Simulation summary

TiSi3C4(010) surface in Cm, #8, 4.7 Å film; r²SCAN; specific surface energy: 2.45 J/m²
matlockite-type BaFI in P4/nmm, (100) surface, 6.9 Å film; AM05; specific surface energy: 0.37 J/m²
Ag2Cu5(101) surface in I4/mmm, #139, 8.2 Å film; HSE12s (remark: doubtful: it includes the strain energy of another functional's geometry); specific surface energy: 1.17 J/m²
CuO2Br(11-20) surface in R-3m, #166, 4.7 Å film; HSE06 (remark: doubtful: it includes the strain energy of another functional's geometry); specific surface energy: 0.32 J/m²